When a sheet of ZrS2 in R-3m (2 layers) is calculated with rVV10, the directional harmonic mean hole mass ⟨1/m<sub>h</sub>*⟩⁻¹ is 0.276 m0.

When Y<sub>3</sub>ZrRh<sub>4</sub> in P4/mmm is calculated with PBEsol, the electronic DOS in a window of about ±0.4 eV centered on the Fermi energy is 0.603 states/eV per atom.

We ran r²SCAN on a neutral native Hg interstitial in HgRhF<sub>6</sub> in R-3 (32-atom host supercell) and found that its max. displacement of host atoms is 0.774 angstrom.

When a neutral vacancy on the O sublattice in monoclinic sodium hydroxide (24-atom cell, chemical potentials of the pure elements) is calculated with PBEsol, the formation enthalpy is 3.6 eV.